Computed values

compound, symmetry, case, method, result
Zn2CdSSe2, P3m1, -, PBE0, theoretical VBM–CBM gap 2.89 eV
Al2LaYO6, P-3m1, -, SevenNet-0+D3(BJ) (machine-learned potential), lowest optical phonon frequency at Γ (imaginary shown as negative) 98.70 cm-1
fluorite-type NbH2, Fm-3m, -, PW91, elastic stiffness constant C44 81.41 GPa; Poisson's ratio (Hill) 0.312; polycrystalline P-wave velocity 6.465 km/s; transverse sound velocity vt of the polycrystalline aggregate 3.379 km/s; θD from elastic constants 564.9 K
colquiriite AlCaLiF6, -, "+2% (0001) biaxial strain, out-of-plane dimension fixed", PET-OMAD-S (machine-learned potential), strain energy 4.363 meV per atom; avg. in-plane stress (+ = tension) 2.865 GPa